First-principles data

When an H atom (neighbours In at 1.80 Å (which has 4 O), Zn at 1.93 Å (4 O); nearest O at 2.69 and 2.73 Å) at an O vacancy holding one H (charge -1; as H on metal; the missing O was bonded to 2 In and 2 Zn; nearest metals In at 2.0 Å, Zn at 2.0 Å, In at 2.5 Å, Zn at 2.8 Å and Ga at 3.6 Å) in amorphous InGaZnO4 is calculated with HSE06 on r2SCAN geometries (remark: such values missed their lab check, which had only other elements; a learned potential made the glass; it may ionize in a larger cell; metals trap two of the electrons, and in HSE06 such forms are almost never as stable as charge +1), the quadrupole coupling C_Q of ²H is 0.048 MHz and the field-gradient asymmetry η is 0.39.
We ran r2SCAN+rVV10 on vacancy-compensated Sc-doped Pca2₁ HfO2, Sc on 6.25% of cation sites and vacancies on 1.56% of O sites ((001) film, in-plane biaxial strain -3%, a single quasi-random Hf30Sc2O63 configuration) and found that its mean Born effective charge of Sc is 3.91 e, its mean Born effective charge of Hf is 5.19 e and its mean Born effective charge of O is -2.59 e.
We ran ωB97M-V/SMD//B3LYP-D4 on the reaction of H3O⁺(aq) with the Al2O3 model cluster AlF2(H2O)-OAl(OH)2(H2O) that hydrolyzes the Al–O bond (microsolvated by 3 additional H2O, c(etchant) = 1 mol/L, bond hydrolysis) (remark: this method missed its lab check; the change with temperature is unreliable; the metal has fewer neighbors than in many solids, so may react far more easily than its film; the metal may hold too few waters; ωB97M-V's barriers on metals are below measured ones; forms with a further bridge, which can be much lower, were left out) and found that its Gibbs energy barrier at 80 °C (largest rise from the reactants or any minimum reached first) is 54.3 kJ/mol, its log10 of the Eyring rate per bond in s⁻¹ (80 °C, 1 mol/L of etchant) is 4.8, its Gibbs energy barrier at 160 °C (largest rise from the reactants or any minimum reached first) is 56.4 kJ/mol and its log10 of the Eyring rate per bond in s⁻¹ (160 °C, 1 mol/L of etchant) is 6.2.
When the reaction Ni(acac)2(g) + 2 SiH3N(CH3)2(g) → NiSi2(s) + 2 CH3C(O)CHCCH2(g) + 2 CH3NCH2(g) + 3 H2(g) + 2 H2O(g) (acac: acetylacetonate) is calculated with ωB97M-V with measured sublimation enthalpies and rev-vdW-DF2's formation energy of the solid (remark: this method missed its lab check), the reaction enthalpy at 298 K is 4.41 eV.
We ran ωB97M-V//ωB97X-D3(BJ) on loss of F⁺ from gas-phase RuF2(OH)⁺ leaving neutral RuF(OH) (remark: not checked against measurements) and found that its dissociation energy at 0 K is 11.15 eV.
We ran a collision-limit estimate on PBE0-D3(BJ) with Lindemann falloff on the gas-phase reaction NbCl5 → NbCl4 + Cl (remark: not checked against measurements) and found that its log10 of an upper bound on the rate constant in s⁻¹ (300 °C, in 100 Pa of N2) is -8.3.
We ran r2SCAN+rVV10 on perovskite BaTiO3 with 6 Zr for Ti in 8 formula units (one quasi-random cell, stress-free, space group P4mm, pseudocubic axes a ≤ b ≤ c) (remark: not checked against measurements; the cell is polar, so this may be a frozen ferroelectric's response; its symmetry isn't settled; includes local shifts around the defects) and found that its ionic polarization from formal charges is 8.0 μC/cm².
We ran r2SCAN ΔSCF on r2SCAN+rVV10 geometries on a Si atom (in Cl5Si2; bonded to 3 Cl and Si) of the adsorbed product of the step Si-H* + Si2Cl6 → Si-Si(SiCl3)Cl2* + HCl (SiCl3 = trichlorosilyl) on Si(100)-(2×1) with two H atoms per dimer, one at each end (0.85 nm⁻² coverage) (remark: its lab check passed, but had no case like this; the product may have lower forms) and found that its core-level Si 2p3/2 binding energy (from the vacuum level of the adsorbate-free surface, calibrated to one measured line) is 107.45 eV, its core-level Si 2p3/2 binding-energy shift (relative to the substrate's own line) is 3.60 eV, its initial-state part of the Si 2p3/2 shift (relative to the substrate's own line) is 2.36 eV and its final-state (screening) part of the Si 2p3/2 shift (relative to the substrate's own line) is 1.24 eV.
We ran GGA-PBEsol on polar orthorhombic (Pca21) Hf0.5Zr0.5O2 with Si on 6.25% of the cation sites ((111) film at 0% biaxial strain, one quasi-random Hf15Zr15Si2O64 cell, single domain, axis 1 the long one and 3 along the polarization as counted from fluorite) (remark: not checked against measurements) and found that its elastic constant C11 is 303 GPa, its elastic constant C22 is 358 GPa, its elastic constant C33 is 367 GPa, its elastic constant C23 is 123 GPa, its elastic constant C13 is 96 GPa and its elastic constant C12 is 116 GPa.
When vacancy-compensated Mg-doped Pca2₁ Hf0.5Zr0.5O2, Mg on 3.12% of cation sites and vacancies on 1.56% of O sites (single-domain (111) epitaxial film at -2% in-plane biaxial strain, single Zr16Hf15MgO63 SQS, 1 ∥ long axis, 3 ∥ polarization defined relative to the fluorite phase) is calculated with GGA-PBEsol (remark: not checked against measurements), the piezoelectric constant e33 is -1.71 C/m², the piezoelectric constant e31 is -1.02 C/m², the piezoelectric constant e32 is -1.60 C/m², the piezoelectric constant e15 is -0.16 C/m² and the piezoelectric constant e24 is 0.75 C/m².
When the reaction cyclo[CH(SiH3)CHCHCHCH]* → (Cp)* + SiH3* on Sc/Si-terminated ScSi(010) (axes c < a < b) is calculated with harmonic transition-state theory on r2SCAN+rVV10//rev-vdW-DF2 (remark: the same calculation in rev-vdW-DF2 missed its lab check on barriers), the log10 of the backward rate constant in s⁻¹ (300 °C, per site at unit coverages) is 1.2 and the log10 of the reaction probability per collision from the gas (300 °C) is 0.0.
When N replacing O (N_O) in cassiterite (SnO2) (charge -1, atom: Sn with 1 N at 2.01 Å and 5 O at 2.09 to 2.10 Å, 2.0 Å from the defect) is calculated with PBEsol ΔSCF on r2SCAN geometries (remark: such values missed their lab check, which had only other elements), the core-level Sn 3d binding-energy shift (relative to the perfect crystal) is -0.81 eV.
We ran transition-state theory on r2SCAN+rVV10 on the reaction [C4H4S]* + Ru(tmm)(CO)3 → [C4H4S]Ru(tmm)(CO)2* + CO (Ru(tmm)(CO)3 = tricarbonyl(trimethylenemethane)ruthenium) at a full inhibitor layer of thiophene (bound by thiophene → C4H4S*; 2.5 per nm²) on bare Ru(0001) (1.57 nm² cell, gas at 10 Pa) (remark: not checked against measurements; an unconfirmed saddle; the product can fall back, so it assumes a further step that takes 1 s; the separated products may be too high; with estimated vibrations) and found that its log10 of the net rate per site in s⁻¹, ignoring competing reactions (150 °C) is 1.7, its log10 of the net rate per site in s⁻¹, ignoring competing reactions (250 °C) is 1.0 and its log10 of the net rate per site in s⁻¹, ignoring competing reactions (350 °C) is -0.6.
We ran r²SCAN on an extra Li atom in amorphous La2O3 (charge +1, mean over cells' lowest sites) (remark: this method missed its lab check; a learned potential made the glass) and found that its distance from Li to its nearest atom is 1.86 Å.
We ran r²SCAN on an O atom (bonded to 4 Zn at 1.91 to 1.97 Å) in amorphous phase of In-Ga-Zn-O with 4:2:3 cation stoichiometry (defect-free, melt-quenched sample 2) (remark: such values missed their lab check; a learned potential made the glass) and found that its quadrupole coupling C_Q of ¹⁷O is -1.76 MHz and its field-gradient asymmetry η is 0.55.
We ran harmonic transition-state theory on optB88-vdW//rev-vdW-DF2 on the reaction Sc(CH3CH(CH2)CH3)Cl2* → Sc(CH3C(CH2)CH3)Cl2* + H* on Al/Sc-terminated Al3Sc(111) (remark: the same calculation in rev-vdW-DF2 missed its lab check on barriers; the barrier may be too low, as DFT didn't follow the whole path) and found that its log10 of the forward rate constant in s⁻¹ (200 °C) is 8.5, its log10 of the forward rate constant in s⁻¹ (300 °C) is 9.3, its log10 of the forward rate constant in s⁻¹ (400 °C) is 9.9 and its log10 of the backward rate constant in s⁻¹ (300 °C, per site at unit coverages) is 6.8.